First-principles data

Formula, Symmetry, Case, Functional, Remark, Bi self-force constant along the softest principal axis [eV/Å²], on-site force constant of Bi along the intermediate principal axis [eV/Å²], Maximum principal value of the onsite force-constant tensor Φii of the bismuth atom [eV/Å²]
4H-SiC, P63mc, "Bi on Si's site, 4H polytype, hexagonal (h) Si site, charge +1", HSE06 hybrid DFT, "from a small supercell, whose images affect the defect strongly", 28.2, 29.0, 29.0